Simulation summary

PW91 gives Ca<sub>3</sub>P<sub>2</sub>O<sub>8</sub> (space group R-3m, No. 166) a calculated max. energy gap near E<sub>F</sub> of 5.535 eV and a calculated energy gap between occupied and unoccupied states of 5.535 eV.

LDA gives NbS<sub>2</sub>Cl<sub>2</sub> (space group C2/m, No. 12) (remark: doubtful: it includes the strain energy of another functional's geometry) a formation energy of -1.24 eV per atom.

rSCAN predicts that a 2D form of AlB<sub>3</sub>N<sub>4</sub> has a valence band maximum below the vacuum level of 5.86 eV.

LDA gives the (110) surface of Ta (space group Im-3m) (7.0 Å film) (remark: doubtful: it includes the strain energy of another functional's geometry) a surface energy σ of 2.69 J m-2. Experimentally, Ta (Im-3m) has a mean surface energy of 2.5 J/m² (at the melting point).